B33 HfPt (0 1 0) (Cmcm, #63) was studied in DFT-PBE, where its specific surface energy equals 1.70 J m-2.
Within DFT-r2SCAN, the (31-1) surface of PdP2 (C2/c) is found to have a specific surface energy of 1.27 J m-2.
Within DFT-PBE, BaGeLiPd (1 0 -1) (P2_1/m, #11) is found to have a specific surface energy of 0.50 J m-2.
Within DFT-r2SCAN, the (10-17) surface of CaPtAl4Si2 (R-3m) is found to have a specific surface energy of 1.16 J m-2.
The (110) surface of RaNi12B6 (Cmc21) (no spin) was studied in DFT-r2SCAN, where its specific surface energy equals 1.95 J m-2.
Within r²SCAN+rVV10, BaBeSe2 (1 1 1) (C2/c, #15) is found to have a specific surface energy of 0.44 J m-2.
The (10-13) surface of Hf2SnN MAX phase (P63/mmc) was studied in DFT-r2SCAN, where its specific surface energy equals 1.38 J m-2.
Within r²SCAN+rVV10, Re2TiV (1 0 0) (Fm-3m, #225) is found to have a specific surface energy of 3.93 J m-2.
Li2O2Sr (01-13) (P-3m1, #164) was studied in DFT-r2SCAN, where its specific surface energy equals 0.49 J m-2.
Within r²SCAN+rVV10, LaPd3S4 (1 1 0) (Pm-3n, #223) is found to have a specific surface energy of 1.09 J m-2.
Within DFT-r2SCAN, MgNi2Pr2 (3 1 0) (P4/mbm, #127) (spin-restricted) is found to have a specific surface energy of 1.07 J m-2.
Within DFT-r2SCAN, AcCa2Cu2Si2 (1 0 0) (C2/m, #12) is found to have a specific surface energy of 0.54 J m-2.